{"formula": "Ba2CPNI2", "sg": "Cm", "xc": "DFT-r2SCAN", "average distance d_avg from I to the 4 nearest atoms [angstrom]": 3.565}